AlSb (space group #216), ISF lying in the (111) plane, normal strain of +3% across the plane (positive = tensile), σ_⊥ held at the resulting value and its work included, one per 51 Å in a periodic cell
functional: HSE06 on r²SCAN geometries
remark: not checked against measurements
calculated bandgap narrowing: 0.023 eV
valence-band offset relative to the perfect crystal (positive when the edge is higher): 0.023 eV
E_CBM − E_CBM(perfect crystal): 0.000 eV
calculated energy gap E_g of the pristine crystal (no fault): 1.674 eV

SiC (space group #186), (5,3) triple Shockley-type stacking fault on the (0001) plane, 4H stacking, Zhdanov indices ordered towards the Si face, with a fault periodicity of 60 Å
functional: TASK on r²SCAN geometries
remark: not checked against measurements
calculated bandgap narrowing: 0.621 eV
valence-band offset relative to the perfect crystal (positive when the edge is higher): 0.047 eV
E_CBM − E_CBM(perfect crystal): -0.574 eV

Ge (space group #227), coherent twin boundary with (111) as the twin plane, ε_∥ = +2% (biaxial, in-plane, tension positive), repeat distance 36 Å
functional: HSE06 on r²SCAN geometries
remark: not checked against measurements; the cell has little or no gap; a shift away from the gap comes only from the repetition
calculated bandgap narrowing: 0.048 eV
valence-band offset relative to the perfect crystal (positive when the edge is higher): -0.001 eV
E_CBM − E_CBM(perfect crystal): -0.049 eV

BN (space group #216), twin lamella with a thickness of 3d (d = interplanar spacing) on (111), both interfaces combined, period 50 Å
functional: TASK on r²SCAN geometries
remark: not checked against measurements; a shift away from the gap comes only from the repetition
calculated bandgap narrowing: -0.013 eV
valence-band offset relative to the perfect crystal (positive when the edge is higher): 0.030 eV
E_CBM − E_CBM(perfect crystal): 0.044 eV

InAs (space group F-43m), antiphase boundary on (110), after sliding sideways from the ideal structure, under 3% compressive strain along the plane's normal, counting the work against that constant stress, repeated every 30 Å
functional: TASK on r²SCAN geometries
remark: not checked against measurements; a shift away from the gap comes only from the repetition
calculated bandgap narrowing: 0.301 eV
valence-band offset relative to the perfect crystal (positive when the edge is higher): 0.306 eV
E_CBM − E_CBM(perfect crystal): 0.005 eV

CdS (space group F-43m), twin lamella three spacings thick on (111), both faces together, repeated every 51 Å
functional: TASK on r²SCAN geometries
remark: not checked against measurements; a shift away from the gap comes only from the repetition
calculated bandgap narrowing: -0.005 eV
valence-band offset relative to the perfect crystal (positive when the edge is higher): 0.007 eV
E_CBM − E_CBM(perfect crystal): 0.012 eV

AlN (space group #186), IDB*-type inversion domain boundary on the (11-20) plane, periodic images 30 Å apart
functional: TASK on r²SCAN geometries
remark: not checked against measurements
calculated bandgap narrowing: 0.099 eV
valence-band offset relative to the perfect crystal (positive when the edge is higher): 0.094 eV
E_CBM − E_CBM(perfect crystal): -0.005 eV

GaAs (space group #216), shifted antiphase boundary (APB) on the (110) plane, translation state displaced in-plane from the ideal structure, recurring with a period of 30 Å
functional: r2SCAN
remark: not checked against measurements; a shift away from the gap comes only from the repetition
calculated bandgap narrowing: 0.128 eV
valence-band offset relative to the perfect crystal (positive when the edge is higher): 0.154 eV
E_CBM − E_CBM(perfect crystal): 0.026 eV

ScN (space group #225), coherent twin on (111) whose composition plane is an anion layer, periodic images 28 Å apart
functional: r2SCAN
remark: not checked against measurements; a shift away from the gap comes only from the repetition
calculated bandgap narrowing: 0.047 eV
valence-band offset relative to the perfect crystal (positive when the edge is higher): 0.135 eV
E_CBM − E_CBM(perfect crystal): 0.088 eV

C (space group Fd-3m), coherent twin boundary on (111), under 3% tensile strain along the plane's normal, counting the work against that constant stress, repeated every 36 Å
functional: r2SCAN
remark: not checked against measurements; a shift away from the gap comes only from the repetition
calculated bandgap narrowing: -0.039 eV
valence-band offset relative to the perfect crystal (positive when the edge is higher): 0.016 eV
E_CBM − E_CBM(perfect crystal): 0.055 eV

Si (space group #227), ISF lying in the (111) plane, ε_⊥ = −3% (tension positive), energies as enthalpies at the resulting constant normal stress, period 52 Å
functional: r2SCAN
remark: not checked against measurements; a shift away from the gap comes only from the repetition
calculated bandgap narrowing: 0.000 eV
valence-band offset relative to the perfect crystal (positive when the edge is higher): -0.011 eV
E_CBM − E_CBM(perfect crystal): -0.011 eV

ZnTe (space group #216), APB on (110), offset in-plane from the ideal structure, biaxially tensile-strained by 2% parallel to the plane, fault separation d = 30 Å
functional: r2SCAN
remark: not checked against measurements
calculated bandgap narrowing: 0.784 eV
valence-band offset relative to the perfect crystal (positive when the edge is higher): 0.490 eV
E_CBM − E_CBM(perfect crystal): -0.294 eV

ZnSe (space group #216), hexagonal stacking inclusion, four layers thick, on (111), both interfaces combined, period 52 Å
functional: r2SCAN
remark: not checked against measurements; a shift away from the gap comes only from the repetition
calculated bandgap narrowing: -0.005 eV
valence-band offset relative to the perfect crystal (positive when the edge is higher): 0.010 eV
E_CBM − E_CBM(perfect crystal): 0.016 eV

InP (space group #216), coherent twin boundary with (111) as the twin plane, rotation twin, +3% strain along the plane normal (tension positive), mechanical work at that constant stress taken into account, period 35 Å
functional: TASK on r²SCAN geometries
remark: not checked against measurements; a shift away from the gap comes only from the repetition
calculated bandgap narrowing: -0.005 eV
valence-band offset relative to the perfect crystal (positive when the edge is higher): 0.004 eV
E_CBM − E_CBM(perfect crystal): 0.008 eV

BAs (space group #216), ISF lying in the (111) plane, periodic images 47 Å apart
functional: HSE06 on r²SCAN geometries
remark: a shift away from the gap comes only from the repetition
calculated bandgap narrowing: 0.016 eV
valence-band offset relative to the perfect crystal (positive when the edge is higher): 0.047 eV
E_CBM − E_CBM(perfect crystal): 0.031 eV

GaN (space group #186), (0001) I2 intrinsic stacking fault, ε_∥ = +2% (biaxial, in-plane, tension positive), repeat distance 51 Å
functional: HSE06 on r²SCAN geometries
remark: not checked against measurements
calculated bandgap narrowing: 0.068 eV
valence-band offset relative to the perfect crystal (positive when the edge is higher): 0.016 eV
E_CBM − E_CBM(perfect crystal): -0.052 eV
calculated energy gap E_g of the pristine crystal (no fault): 2.945 eV

InN (space group #186), extrinsic SF on (0001), periodic images 54 Å apart
functional: HSE06 on r²SCAN geometries
calculated bandgap narrowing: 0.126 eV
valence-band offset relative to the perfect crystal (positive when the edge is higher): 0.078 eV
E_CBM − E_CBM(perfect crystal): -0.048 eV
calculated energy gap E_g of the pristine crystal (no fault): 0.679 eV

BeO (space group #186), I_1 stacking fault on (0001), ε_⊥ = −3% (tension positive), energies as enthalpies at the resulting constant normal stress, period 49 Å
functional: TASK on r²SCAN geometries
remark: not checked against measurements
calculated bandgap narrowing: 0.043 eV
valence-band offset relative to the perfect crystal (positive when the edge is higher): 0.013 eV
E_CBM − E_CBM(perfect crystal): -0.030 eV

GaP (space group #216), coherent twin boundary with (111) as the twin plane, periodic rotation twins 34 Å apart, stretched equally by 2% along both in-plane directions
functional: r2SCAN
remark: not checked against measurements; a shift away from the gap comes only from the repetition
calculated bandgap narrowing: 0.050 eV
valence-band offset relative to the perfect crystal (positive when the edge is higher): -0.006 eV
E_CBM − E_CBM(perfect crystal): -0.055 eV

ZnO (space group #186), (0001) I2 intrinsic stacking fault, ε_∥ = +2% (biaxial, in-plane, tension positive), repeat distance 51 Å
functional: r2SCAN
remark: not checked against measurements
calculated bandgap narrowing: 0.105 eV
valence-band offset relative to the perfect crystal (positive when the edge is higher): 0.066 eV
E_CBM − E_CBM(perfect crystal): -0.039 eV

CdTe (space group #216), hexagonal stacking inclusion, four layers thick, on (111), both interfaces combined, period 61 Å
functional: r2SCAN
remark: not checked against measurements; a shift away from the gap comes only from the repetition
calculated bandgap narrowing: -0.006 eV
valence-band offset relative to the perfect crystal (positive when the edge is higher): 0.007 eV
E_CBM − E_CBM(perfect crystal): 0.013 eV

AlAs (space group F-43m), coherent twin boundary on (111), a rotation twin, repeated every 36 Å
functional: TASK on r²SCAN geometries
remark: not checked against measurements; a shift away from the gap comes only from the repetition
calculated bandgap narrowing: -0.042 eV
valence-band offset relative to the perfect crystal (positive when the edge is higher): 0.010 eV
E_CBM − E_CBM(perfect crystal): 0.053 eV

PbTe (space group #225), cation-centered coherent twin boundary (CTB) on (111), periodic images 30 Å apart
functional: HSE06 on r²SCAN geometries
remark: not checked against measurements; a shift away from the gap comes only from the repetition
calculated bandgap narrowing: 0.030 eV
valence-band offset relative to the perfect crystal (positive when the edge is higher): -0.035 eV
E_CBM − E_CBM(perfect crystal): -0.065 eV

InSb (space group F-43m), coherent twin boundary on (111), a rotation twin, under 2% compressive biaxial strain in the plane, repeated every 34 Å
functional: TASK on r²SCAN geometries
remark: not checked against measurements; a shift away from the gap comes only from the repetition
calculated bandgap narrowing: -0.003 eV
valence-band offset relative to the perfect crystal (positive when the edge is higher): 0.005 eV
E_CBM − E_CBM(perfect crystal): 0.009 eV

ZnS (space group #186), IDB*-type inversion domain boundary on the (11-20) plane, translation state displaced in-plane from the ideal structure, recurring with a period of 30 Å
functional: HSE06 on r²SCAN geometries
remark: not checked against measurements; a shift away from the gap comes only from the repetition
calculated bandgap narrowing: -0.019 eV
valence-band offset relative to the perfect crystal (positive when the edge is higher): 0.000 eV
E_CBM − E_CBM(perfect crystal): 0.018 eV

BeTe (space group #216), twin lamella with a thickness of 3d (d = interplanar spacing) on (111), both interfaces combined, period 59 Å
functional: TASK on r²SCAN geometries
remark: not checked against measurements; a shift away from the gap comes only from the repetition
calculated bandgap narrowing: -0.019 eV
valence-band offset relative to the perfect crystal (positive when the edge is higher): 0.013 eV
E_CBM − E_CBM(perfect crystal): 0.032 eV

BP (space group #216), shifted antiphase boundary (APB) on the (110) plane, periodic images 30 Å apart
functional: HSE06 on r²SCAN geometries
remark: not checked against measurements
calculated bandgap narrowing: 0.168 eV
valence-band offset relative to the perfect crystal (positive when the edge is higher): 0.149 eV
E_CBM − E_CBM(perfect crystal): -0.019 eV
calculated energy gap E_g of the pristine crystal (no fault): 1.960 eV

GaSb (space group #216), coherent twin boundary with (111) as the twin plane, periodic rotation twins 35 Å apart, stretched equally by 2% along both in-plane directions
functional: r2SCAN
remark: not checked against measurements
calculated bandgap narrowing: 0.051 eV
valence-band offset relative to the perfect crystal (positive when the edge is higher): 0.047 eV
E_CBM − E_CBM(perfect crystal): -0.003 eV